When Au<sub>2</sub>La<sub>3</sub>Pd (Cmmm, No. 65) is calculated with r2SCAN, the σ<sub>abs</sub>/V for a small spherical nanoparticle in water at λ = 400–700 nm is 26 μm²/μm³ and the σ<sub>abs</sub>/V for a small spherical nanoparticle in water at λ = 700–1350 nm is 8.8 μm²/μm³. We ran r²SCAN+rVV10 on BaSn2As2 (R-3m) and found that its σ<sub>abs</sub>/V for a small spherical nanoparticle in water at λ = 400–700 nm is 7.0 μm²/μm³ and its σ<sub>abs</sub>/V for a small spherical nanoparticle in water at λ = 700–1350 nm is 2.1 μm²/μm³. When Al<sub>3</sub>Hf<sub>2</sub>Ti (P6<sub>3</sub>/mmc, No. 194) is calculated with r2SCAN, the σ<sub>abs</sub>/V for a small spherical nanoparticle in water at λ = 400–700 nm is 14 μm²/μm³ and the σ<sub>abs</sub>/V for a small spherical nanoparticle in water at λ = 700–1350 nm is 4.5 μm²/μm³. We ran r2SCAN on Zn2Ga4Al (R-3m) and found that its σ<sub>abs</sub>/V for a small spherical nanoparticle in water at λ = 400–700 nm is 2.5 μm²/μm³ and its σ<sub>abs</sub>/V for a small spherical nanoparticle in water at λ = 700–1350 nm is 0.63 μm²/μm³. We ran r2SCAN on Ti4Ni2O (Fd-3m) and found that its σ<sub>abs</sub>/V for a small spherical nanoparticle in water at λ = 400–700 nm is 10 μm²/μm³ and its σ<sub>abs</sub>/V for a small spherical nanoparticle in water at λ = 700–1350 nm is 4.8 μm²/μm³. We ran r2SCAN on In (Fm-3m) and found that its σ<sub>abs</sub>/V for a small spherical nanoparticle in water at λ = 400–700 nm is 3.6 μm²/μm³ and its σ<sub>abs</sub>/V for a small spherical nanoparticle in water at λ = 700–1350 nm is 1.2 μm²/μm³. When CoFeSnTa (F-43m, No. 216) is calculated with r2SCAN, the σ<sub>abs</sub>/V for a small spherical nanoparticle in water at λ = 400–700 nm is 6.9 μm²/μm³ and the σ<sub>abs</sub>/V for a small spherical nanoparticle in water at λ = 700–1350 nm is 1.9 μm²/μm³. When HfNb<sub>2</sub>Pd (P4mm, No. 99) is calculated with r2SCAN, the σ<sub>abs</sub>/V for a small spherical nanoparticle in water at λ = 400–700 nm is 13 μm²/μm³ and the σ<sub>abs</sub>/V for a small spherical nanoparticle in water at λ = 700–1350 nm is 3.6 μm²/μm³. When InPd<sub>3</sub>Sn<sub>2</sub> (P2<sub>1</sub>/m, No. 11) is calculated with r2SCAN, the σ<sub>abs</sub>/V for a small spherical nanoparticle in water at λ = 400–700 nm is 17 μm²/μm³ and the σ<sub>abs</sub>/V for a small spherical nanoparticle in water at λ = 700–1350 nm is 5.0 μm²/μm³. We ran r2SCAN on B<sub>3</sub>Cu<sub>2</sub>Ir<sub>4</sub> (Amm2, No. 38) and found that its σ<sub>abs</sub>/V for a small spherical nanoparticle in water at λ = 400–700 nm is 12 μm²/μm³ and its σ<sub>abs</sub>/V for a small spherical nanoparticle in water at λ = 700–1350 nm is 6.7 μm²/μm³. We ran r2SCAN on AuCdCe (P-62m, No. 189) and found that its σ<sub>abs</sub>/V for a small spherical nanoparticle in water at λ = 400–700 nm is 22 μm²/μm³ and its σ<sub>abs</sub>/V for a small spherical nanoparticle in water at λ = 700–1350 nm is 5.7 μm²/μm³. When MnMoRh<sub>2</sub> (I4/mmm, No. 139) is calculated with r2SCAN, the σ<sub>abs</sub>/V for a small spherical nanoparticle in water at λ = 400–700 nm is 7.0 μm²/μm³ and the σ<sub>abs</sub>/V for a small spherical nanoparticle in water at λ = 700–1350 nm is 3.2 μm²/μm³. We ran r2SCAN on HfTa3Cr8 (P3m1) and found that its σ<sub>abs</sub>/V for a small spherical nanoparticle in water at λ = 400–700 nm is 7.8 μm²/μm³ and its σ<sub>abs</sub>/V for a small spherical nanoparticle in water at λ = 700–1350 nm is 2.9 μm²/μm³. When orthorhombic Y₂SnAs (#63) is calculated with r²SCAN+rVV10, the σ<sub>abs</sub>/V for a small spherical nanoparticle in water at λ = 400–700 nm is 12 μm²/μm³ and the σ<sub>abs</sub>/V for a small spherical nanoparticle in water at λ = 700–1350 nm is 6.3 μm²/μm³. We ran r2SCAN on Pd<sub>3</sub>RhZr<sub>8</sub> (P4/mmm, No. 123) and found that its σ<sub>abs</sub>/V for a small spherical nanoparticle in water at λ = 400–700 nm is 14 μm²/μm³ and its σ<sub>abs</sub>/V for a small spherical nanoparticle in water at λ = 700–1350 nm is 4.0 μm²/μm³. We ran r²SCAN+rVV10 on BiLa<sub>2</sub>Sn (Cmcm, No. 63) and found that its σ<sub>abs</sub>/V for a small spherical nanoparticle in water at λ = 400–700 nm is 13 μm²/μm³ and its σ<sub>abs</sub>/V for a small spherical nanoparticle in water at λ = 700–1350 nm is 5.3 μm²/μm³. When Ba3Ga2Si3 (Cmcm) is calculated with r2SCAN, the σ<sub>abs</sub>/V for a small spherical nanoparticle in water at λ = 400–700 nm is 15 μm²/μm³ and the σ<sub>abs</sub>/V for a small spherical nanoparticle in water at λ = 700–1350 nm is 8.1 μm²/μm³. We ran r2SCAN on PrOs4P12 (Im-3) and found that its σ<sub>abs</sub>/V for a small spherical nanoparticle in water at λ = 400–700 nm is 6.0 μm²/μm³ and its σ<sub>abs</sub>/V for a small spherical nanoparticle in water at λ = 700–1350 nm is 1.7 μm²/μm³. We ran r2SCAN on NbRuGa (P-62m) and found that its σ<sub>abs</sub>/V for a small spherical nanoparticle in water at λ = 400–700 nm is 8.2 μm²/μm³ and its σ<sub>abs</sub>/V for a small spherical nanoparticle in water at λ = 700–1350 nm is 1.9 μm²/μm³. We ran r2SCAN on La2CuGa3 (P-6m2) and found that its σ<sub>abs</sub>/V for a small spherical nanoparticle in water at λ = 400–700 nm is 19 μm²/μm³ and its σ<sub>abs</sub>/V for a small spherical nanoparticle in water at λ = 700–1350 nm is 6.6 μm²/μm³. We ran r2SCAN on NP<sub>3</sub>Sc<sub>8</sub>Se<sub>4</sub> (R-3m, No. 166) and found that its σ<sub>abs</sub>/V for a small spherical nanoparticle in water at λ = 400–700 nm is 12 μm²/μm³ and its σ<sub>abs</sub>/V for a small spherical nanoparticle in water at λ = 700–1350 nm is 14 μm²/μm³. When VFe2Zn (Fm-3m) is calculated with r2SCAN, the σ<sub>abs</sub>/V for a small spherical nanoparticle in water at λ = 400–700 nm is 12 μm²/μm³ and the σ<sub>abs</sub>/V for a small spherical nanoparticle in water at λ = 700–1350 nm is 4.9 μm²/μm³. When Hf<sub>2</sub>MnV<sub>3</sub> (R-3m, No. 166) is calculated with r2SCAN, the σ<sub>abs</sub>/V for a small spherical nanoparticle in water at λ = 400–700 nm is 13 μm²/μm³ and the σ<sub>abs</sub>/V for a small spherical nanoparticle in water at λ = 700–1350 nm is 3.6 μm²/μm³. When AlBaGaZn<sub>2</sub> (I4mm, No. 107) is calculated with r2SCAN, the σ<sub>abs</sub>/V for a small spherical nanoparticle in water at λ = 400–700 nm is 15 μm²/μm³ and the σ<sub>abs</sub>/V for a small spherical nanoparticle in water at λ = 700–1350 nm is 7.9 μm²/μm³. When Ge<sub>3</sub>La<sub>6</sub>Se<sub>2</sub>Te (C2/m, No. 12) is calculated with r²SCAN+rVV10, the σ<sub>abs</sub>/V for a small spherical nanoparticle in water at λ = 400–700 nm is 13 μm²/μm³ and the σ<sub>abs</sub>/V for a small spherical nanoparticle in water at λ = 700–1350 nm is 6.9 μm²/μm³. When CoRu<sub>3</sub>Si<sub>4</sub>Sr<sub>2</sub> (P-4m2, No. 115) is calculated with r2SCAN, the σ<sub>abs</sub>/V for a small spherical nanoparticle in water at λ = 400–700 nm is 17 μm²/μm³ and the σ<sub>abs</sub>/V for a small spherical nanoparticle in water at λ = 700–1350 nm is 8.6 μm²/μm³. We ran r2SCAN on Ba<sub>3</sub>Cu<sub>2</sub>Ga<sub>9</sub> (Immm, No. 71) and found that its σ<sub>abs</sub>/V for a small spherical nanoparticle in water at λ = 400–700 nm is 14 μm²/μm³ and its σ<sub>abs</sub>/V for a small spherical nanoparticle in water at λ = 700–1350 nm is 4.4 μm²/μm³. When InMg<sub>6</sub>Pt (R-3m, No. 166) is calculated with r2SCAN, the σ<sub>abs</sub>/V for a small spherical nanoparticle in water at λ = 400–700 nm is 11 μm²/μm³ and the σ<sub>abs</sub>/V for a small spherical nanoparticle in water at λ = 700–1350 nm is 3.3 μm²/μm³. When SSiTi (P4/nmm, No. 129) is calculated with r2SCAN, the σ<sub>abs</sub>/V for a small spherical nanoparticle in water at λ = 400–700 nm is 9.4 μm²/μm³ and the σ<sub>abs</sub>/V for a small spherical nanoparticle in water at λ = 700–1350 nm is 3.0 μm²/μm³. When Sc4RhPt3 (P4/mmm) is calculated with r2SCAN, the σ<sub>abs</sub>/V for a small spherical nanoparticle in water at λ = 400–700 nm is 30 μm²/μm³ and the σ<sub>abs</sub>/V for a small spherical nanoparticle in water at λ = 700–1350 nm is 5.7 μm²/μm³. We ran r2SCAN on La<sub>5</sub>Ni<sub>2</sub>Pd<sub>5</sub> (C2/m, No. 12) and found that its σ<sub>abs</sub>/V for a small spherical nanoparticle in water at λ = 400–700 nm is 17 μm²/μm³ and its σ<sub>abs</sub>/V for a small spherical nanoparticle in water at λ = 700–1350 nm is 5.9 μm²/μm³. When CuC5O2N2H3Br (Pmc21) is calculated with r²SCAN+rVV10, the σ<sub>abs</sub>/V for a small spherical nanoparticle in water at λ = 400–700 nm is 4.3 μm²/μm³ and the σ<sub>abs</sub>/V for a small spherical nanoparticle in water at λ = 700–1350 nm is 1.1 μm²/μm³.